First-principles data

DFT-PBEsol run on Sc2AsSe in R-3m finished: volume = 20 Å3/atom
SevenNet-0 (machine-learned potential) run on titanium rhodium arsenide TiRhAs in F-43m, no. 216 (remark: without LO-TO splitting) finished: maximum zone-center phonon frequency (no LO-TO splitting) = 198 cm^-1
DFT (r2SCAN) run on Zr3C2O in C2/m, (010) surface, 14.7 Å film finished: average nearest-neighbour interatomic distance = 2.252 angstrom, slab thickness between the outermost nuclei = 13.15 angstrom, shortest interatomic distance = 2.182 angstrom
DFT-PBEsol run on MoSeTe in P63mc (remark: doubtful: it includes the strain energy of another functional's geometry) finished: E_f = -0.5 eV atom⁻¹
r²SCAN+D3(BJ) run on Ta3MoS6Se2 in Imm2, no. 44, neutral Se_i, 24-atom cell finished: D(E) averaged from about 0.4 eV below to about 0.4 eV above EF = 0.318 states/eV per atom
optB88-vdW run on intermetallic Sc2Ni3Zn in P6_3/mmc, no. 194 (remark: doubtful: it includes the strain energy of another functional's geometry) finished: E_f = -0.6 eV atom⁻¹
DFT-PBEsol run on ordered In0.125Ga0.375Al0.5P in R3m, no. 160, Ge_Al (site 2 of 4), 1 in 12 finished: calculated largest eigenvalue gap in the neighborhood of the Fermi level = 0.731 eV, calculated energy gap between occupied and unoccupied states = 0.000 eV
HSE03 run on silver cadmium gallium selenide AgCd2GaSe4 in Cm, no. 8, (010)-oriented surface, 10.4 Å film finished: electron affinity (EA) = 4.2 eV
DFT-PBEsol run on A15 Mo3Si in Pm-3n, no. 223, Ni_Mo, 1 in 24 finished: D(E) averaged from about 0.4 eV below to about 0.4 eV above EF = 0.543 states/eV per atom
r²SCAN0 run on Al6N2P3As in Cm, no. 8 finished: calculated band-gap energy = 2.1 eV
HSEsol run on strontium iridium oxide Sr2IrO3 in Immm, no. 71, (100)-oriented surface, 7.3 Å film finished: calculated band-gap energy = 0.0 eV
DFT-PBEsol run on intermetallic Y6PtIn2 in P-62m, no. 189, neutral v_In, 27-atom cell finished: D(E) averaged from about 0.4 eV below to about 0.4 eV above EF = 1.380 states/eV per atom